Simulation summary

Formula  Case  Method  Remark  Energy change from the stoichiometric interface (relative to O2 at 0 K, uncorrected) [eV per O added]
short-circuited TiN(111)/Hf₀.₅Zr₀.₅O₂(001)/TiN(111) capacitor with a polar Pca2_1 film and Ti-terminated electrodes  8 cation planes thick, ordered alloy, rock-salt TiN strained to fit the film, abrupt single-domain model, polarization counted from cubic fluorite, with 1/2 O added for each outermost cation at its top interface, polarized toward the top interface  PBEsol on r2SCAN+rVV10 geometries  not checked against measurements; the reference film became distorted at an interface; includes any change in the interface's reconstruction  -5.07
ferroelectric Pca2_1 Hf₀.₅Zr₀.₅O₂(111) film sandwiched between Ru(0001) electrodes under short-circuit conditions  6 cation planes thick, ordered alloy, hcp Ru strained to fit the film, abrupt single-domain model, polarization counted from cubic fluorite, with 1/2 O added for each outermost cation at its top interface, polarized away from the top interface  r2SCAN+rVV10  not checked against measurements; includes any change in the interface's reconstruction  -2.53
ferroelectric Pca2_1 Hf₀.₅Zr₀.₅O₂(001) film sandwiched between W(110) electrodes under short-circuit conditions  8 cation planes thick, ordered alloy, bcc W strained to fit the film, abrupt single-domain model, polarization counted from cubic fluorite, with 1/2 O added for each outermost cation at its top interface, polarized toward the top interface  r2SCAN+rVV10  not checked against measurements; includes any change in the interface's reconstruction  -4.29
a shorted capacitor of polar (Pca21) Hf0.5Zr0.5O2 (001) between Mo(110) electrodes  8 cation planes thick, ordered alloy, bcc Mo strained to fit the film, abrupt single-domain model, polarization counted from cubic fluorite, with 1/6 O added for each outermost cation at its top interface, polarized toward the top interface  PBEsol with a finer k-mesh on r2SCAN+rVV10 geometries  not checked against measurements; includes any change in the interface's reconstruction  -4.27